Simulation summary

Ti7Co6 (R-3m) by SevenNet-0 (machine-learned potential) => compression modulus 162 GPa
orthorhombic IrNi₂CuAl₄ (#25) by SevenNet-0 (machine-learned potential) (remark: doubtful: it relaxed to a cell whose proportions differ from the given one's by over 8%) => compression modulus 155 GPa
orthorhombic ordered Zn₀.₂₅Cd₀.₇₅S₀.₂₅Se₀.₅Te₀.₂₅ (#38) by Stillinger-Weber (force field) => compression modulus 58 GPa
cubic TiTaWAl (#216) by PET-OMat-S (machine-learned potential) => compression modulus 176 GPa
rhombohedral SrAgIn₂ (#166) by optPBE-vdW => compression modulus 36 GPa
trigonal TaAlN₂ (#156) by r²SCAN => compression modulus 211 GPa
hexagonal La₆Pt₄CuAuIn₆ (#189) by PBEsol => compression modulus 91 GPa
monoclinic Ba₂Sr₂N₂FBr (#10) by SevenNet-0+D3(BJ) (machine-learned potential) => compression modulus 48 GPa
tetragonal Ti₄MoNi (#123) by SevenNet-0 (machine-learned potential) => compression modulus 146 GPa
orthorhombic Zr₃Co₄Ge₄ (#71) by SevenNet-0 (machine-learned potential) => compression modulus 151 GPa
monoclinic V₆B₃C (#12) by PBEsol => compression modulus 255 GPa
triclinic Sn₂Ge₂RuP₄ (#1) by PET-OMat-S (machine-learned potential) => compression modulus 85 GPa
tetragonal WPt₃Cu₂ (#123) by PET-OMAD-S (machine-learned potential) => compression modulus 221 GPa
MgScNi (P4/mmm) by PBEsol => compression modulus 70 GPa
tetragonal HfTaSi (#127) by r²SCAN => compression modulus 182 GPa
Nb8Pd (I4/mmm) by MACE-MPA-0 (machine-learned potential) => compression modulus 178 GPa
trigonal Rh₅Co₇ (#156) by PBEsol => compression modulus 246 GPa
tetragonal Ti₂TaMn₃ (#123) by PBEsol => compression modulus 216 GPa
SrCuMnSe3 (Cmcm) by MACE-MPA-0 (machine-learned potential) => compression modulus 47 GPa
orthorhombic ordered LaCu₂As₁.₅P₀.₅ (#38) by MACE-MPA-0 (machine-learned potential) => compression modulus 84 GPa
Au2AlGaS4 (I222) by vdW-DF2 => compression modulus 24 GPa
orthorhombic TaW₃ (#71) by PBEsol => compression modulus 294 GPa
tetragonal Sr₂MnReSi₂ (#115) by PET-OMat-S (machine-learned potential) => compression modulus 44 GPa
triclinic BaIrO₅ (#2) by PBEsol => compression modulus 59 GPa